Compound, System, Theory, Remark, Result
"silanol-terminated SiO2 (α-cristobalite, (101) face) with 4.9 single ≡Si–OH sites per nm²", "surface O atom (bonded to H and Si, and to Si of the adsorbate; donating an H bond to O; level with the adsorbate-free surface's top heavy atom) beside intact adsorbed SiF2, adsorbed at an areal density of 0.61/nm²", r2SCAN on r2SCAN+rVV10 geometries, "at best metastable, as a reacted form is lower", "ground-state QTAIM charge of O -1.52 e; net Bader charge of the core-ionized oxygen atom, core-hole charge included -0.93 e"
hydroxylated m-HfO2(-111) with terminal and bridging OH coverages of 2.3 and 2.3 nm⁻², "O atom (in CH3O3S; bonded to S, and to Hf of the surface; one of 2 alike) of the adsorbed product of the step OH* + MeSO3H → O3SMe* + H2O, adsorbed at an areal density of 0.76/nm²", r2SCAN on r2SCAN+rVV10 geometries, the product may have lower forms, "ground-state QTAIM charge of O -1.36 e; net Bader charge of the core-ionized oxygen atom, core-hole charge included -0.78 e; gain in QTAIM electron population of the adsorbate due to the core hole (exaggerates the charge transfer) 0.17; initial-state ΔBE(O 1s) range across like atoms (max − min) 0.14 eV"
"hydroxylated α-Al2O3(0001), with 15.3 bridging OH per nm²", "surface O atom (bonded to H and 2 Al, and to Hf of the adsorbate; donating 2 H bonds to O; 0.1 Å above the adsorbate-free surface's top heavy atom) beside the adsorbed product of the step O-H* + HfBr4 → O-HfBr3* + HBr, coverage 0.73 per nm²", r2SCAN on r2SCAN+rVV10 geometries, the product may have lower forms, "ground-state QTAIM charge of O -1.49 e; net Bader charge of the core-ionized oxygen atom, core-hole charge included -0.93 e"